Within r²SCAN, Ta2MoS6 [Cm, monoclinic] is found to have an atomic volume of 19.9 Å3/atom.
Within r2SCAN+rVV10, beta-BaCu4S3 is found to have a net magnetic moment μ of 0.00 μ_B/atom.
Li2AgSn2 [I41/amd] was studied in r2SCAN, from the optical spectrum, where its free-carrier plasma frequency ωp equals 4.46 eV.
Within r2SCAN+rVV10, CsInGeTe4 [C2, monoclinic] is found to have a ΔHf of -0.53 eV per atom.
Within r2SCAN, under hydrostatic pressure, KTaMo2O9 [Cm] is found to have a bulk modulus K under hydrostatic loading of 80 GPa.
Rb2TeSe4 [C2/m, monoclinic] was studied in r2SCAN+rVV10, where its net magnetic moment μ equals 0.00 μ_B/atom.
TlCa2SbTe4 [Cmmm, orthorhombic] was studied in r2SCAN+rVV10, where its lowest optical phonon frequency equals 38 cm^-1 and its wavenumber of the highest vibrational mode at the Brillouin zone center with TO–LO splitting equals 196 cm^-1.
Within r²SCAN, Cu3SbTe4 [I-42m] is found to have a D_calc of 6.12 g cm⁻³, an energy above the convex hull of competing phases of 4 meV per atom, a cohesive energy per atom of 3.00 eV per atom and a density of states at the Fermi level of 0.26 per eV per atom.
AgHg2InTe4 [I-42m, tetragonal] was studied in r2SCAN+rVV10, where its atomic volume equals 34.1 Å3/atom.
Tc2ZnSi2 [I4/mmm, tetragonal] was studied in r²SCAN, where its ω_log (r2SCAN) equals 21.1 meV, its λL (clean limit, r2SCAN) equals 49 nm, its coherence length ξ of the defect-free superconductor calculated with the r2SCAN functional equals 500 nm, its relative width of the superconducting gap distribution on the Fermi surface (r2SCAN functional) equals 120 % and its electron–phonon coupling constant times mean square phonon energy in r2SCAN equals 298 meV².
Within rev-vdW-DF2, YSiBr [P-3m1, trigonal] is found to have a ΔHf of -1.25 eV per atom.
Within r²SCAN, AuScGeTe3 [R3m, rhombohedral] is found to have an optical permittivity ε_opt of 23.59.
Al4Si4C7 [R-3m, rhombohedral] was studied in r2SCAN+rVV10 with independent particles and HSE06's gap, where its ion-clamped dielectric constant within the independent-particle approximation (IPA) equals 6.61, its spread of the absorption onset energy E_onset between polarisations equals 0.46 eV, its photovoltaic efficiency limit for an absorber thickness of 500 nm equals 2.4 % and its abs. coeff. (589 nm) equals 0.00 per μm.
PbCuScS3 [P21/m, monoclinic] was studied in r²SCAN, where its atomic volume equals 20.8 Å3/atom.
TlBiO2 [C2/c] was studied in r²SCAN, where its atomic volume equals 21.9 Å3/atom.
TiPN3 [C2/m, monoclinic] was studied in r²SCAN, where its ΔHf equals -0.98 eV per atom.
Within r²SCAN, NaYPd2As2 [P63/mmc] is found to have a ΔHf of -0.88 eV per atom.
Within r2SCAN+rVV10, AgSbS2 [R-3m, rhombohedral] is found to have a D_calc of 5.83 g cm⁻³, an energy above the convex hull of competing phases of 47 meV per atom and a cohesive energy per atom of 3.24 eV per atom. In experiments on AgSbS2 (phase not stated), the density is 5.2 g/cm³.
Rb2AgInBr6 [Fm-3m, cubic] was studied in r2SCAN+rVV10, where its electron density-of-states effective mass equals 0.21 m_e, its electron effective mass in the lightest direction equals 0.21 m_e, its maximum directional electron effective mass equals 0.21 m_e, its interband spacing to the next-higher band at the electron band edge equals 3.72 eV, its hole DOS mass equals 3.87 m_e and its mh* along the lightest direction equals 0.62 m_e.
LiRhPd2Bi2 [P3m1] was studied in GGA-PBE, where its net magnetic moment μ equals 0.00 μ_B/atom.
Within r²SCAN, NaReSiO6 [I-4] is found to have an atomic volume of 10.4 Å3/atom.
Within r2SCAN+D4, from the optical spectrum, HfGeTe [P4/nmm, tetragonal] is found to have a free-carrier plasma frequency ωp of 2.84 eV.
LuHfN2 [R-3m, rhombohedral] was studied in r²SCAN, where its ΔHf equals -2.03 eV per atom.
Within HSE, RuAsP [P2/m, monoclinic] is found to have a calculated bandgap of 0.68 eV. When RuAsP (phase not stated) is measured, the optical gap is 0.8 eV (298 K, approximate, sintered powder, diffuse reflectance).
SrGaSn [P63mc, hexagonal] was studied in r²SCAN, where its 300 K resistivity of 8-nm-wide square nanowires calculated with the r²SCAN functional equals 38.2 uOhm cm.
Ca3CTe [Pm-3m, cubic] was studied in HSE, where its ΔHf equals -0.58 eV per atom.
Rh3Pb3Sn4 [Im-3m, cubic] was studied in r²SCAN, where its atomic volume equals 22.1 Å3/atom.
Within r2SCAN+rVV10, AgPbSF [P4/nmm, tetragonal] is found to have a pressure derivative of the average refractive index (dn/dP) of 6.69 10⁻³ per GPa, a maximum stress-optic coefficient of 30.08 per TPa, a max. AOFM for longitudinal acoustic waves of 17.55 10⁻¹⁵ s³/kg and a maximum Brillouin figure of merit n⁷p²/(ρv) of 586 10⁻⁹ m² s/kg.
Tl2BaSnTe4 [I-42m, tetragonal] was studied in r2SCAN+rVV10, where its net magnetic moment μ equals 0.00 μ_B/atom.
Within r²SCAN, AcB6 [Pm-3m, cubic] is found to have a width of the transparency window above the lowest plasmon of 0.29 eV, a hyperbolic bandwidth of 0.00 eV, a chroma C* of 22, a lightness L* of 42, a colour coordinate a* of 15 and a b* color value (+ yellow, − blue) of -16.
vacancy-ordered double perovskite Tl2ZrCl6 was studied in r2SCAN, of the electrons alone, at long wavelengths, where its refraction index equals 1.914 and its Δn equals 0.000.
Within r²SCAN, In4S3 [Pnnm, orthorhombic] is found to have an atomic volume of 26.1 Å3/atom.